Calculated properties

Within r²SCAN+U shifted to the HSE06 gap, K3Ce2YO6 (C2/m) is found to have a threshold energy for direct absorption of 1 per micrometer of 2.92 eV, a calculated absorption onset relative to the band gap of 0.09 eV, a threshold energy for direct absorption of 10 per micrometer of 6.22 eV, a direct contribution to the absorption coefficient at 589 nm of 0.00 per μm and an ideal solar cell efficiency η (thickness L = 0.5 μm, direct absorption) of 5.1 %.

Within r²SCAN+rVV10, Ba2CdCl6 (P21/c) is found to have an average Bader charge of Ba of 1.63 e, an average Bader charge of Cd of 1.18 e and an average Bader charge of Cl of -0.74 e.

Ba2IrO6 (P63mc) was studied in r²SCAN, where its K_0 equals 76 GPa.

MgTi2O4 (P1) was studied in r²SCAN+U, where its elastic constant C44 equals 65.9 GPa, its elastic constant C55 equals 46.4 GPa, its elastic constant C66 equals 52.8 GPa, its elastic constant C14 equals -15.5 GPa, its elastic constant C15 equals -1.1 GPa and its elastic constant C16 equals 0.6 GPa.

ThFe4Al8 (I4/mmm) was studied in r²SCAN, where its calculated energy gap equals 0.00 eV.

Sr3InO (C2/m) was studied in r²SCAN+rVV10, where its site-resolved magnetic moment (In) equals 0.04 μ_B.

Within r²SCAN, MgAs2O4 (P42/mbc) is found to have an electron effective mass in the ab plane of 1.3 m_0 and a m_e* along c of 0.91 m_0.

Y3Cu (P4/mmm) was studied in r²SCAN, where its formation energy equals -0.06 eV/atom.

Within r²SCAN, Zr2PdPt (Pmn21) is found to have a real part of the dielectric function at 633 nm of 0.09 and an imaginary part of the dielectric function at 633 nm of 21.

CuGa5S8 (C2) was studied in r²SCAN shifted to the HSE06 gap, where its n(589 nm) at 9° from c equals 2.55, its index of refraction along b at a wavelength of 589 nm equals 2.55 and its n(589 nm) nearly ⊥ bc equals 2.59.

Ca4SnP (P4/mmm) was studied in r²SCAN, where its closest Ca–P contact distance equals 3.05 Å and its closest Ca–Sn contact distance equals 3.17 Å.

Within r²SCAN, YScMo2C3 (Cm) is found to have an average Bader charge of Y of 1.71 e, an average Bader charge of Sc of 1.68 e, an average Bader charge of Mo of 0.90 e and an average Bader charge of C of -1.73 e.

Within r²SCAN, Lu6IrO12 (R-3) is found to have a modulus of the Ir atomic spin moment with SO coupling of 1.12 μ_B.

Within r²SCAN, Ba2Zn3In4Al (P-4m2) is found to have an Al NQCC (absolute value) of 6.02 MHz and an Al NQR frequency ν_NQR (highest line) of 1.81 MHz.

Within r²SCAN, Nb6CrRu (I4/mmm) is found to have a modulus of rigidity (G) of 71.6 GPa, a modulus of elasticity in tension of 192 GPa, a ν of 0.34, a volumetric mass density of 8.89 g/cm^3, an incompressibility K of 203 GPa and a universal anisotropy index A^U of 0.25.

In5Sn4Bi2 (C2/m) was studied in r²SCAN, where its width of the hyperbolic region equals 0.00 eV and its mean interband ε″ (800–2500 nm) equals 96.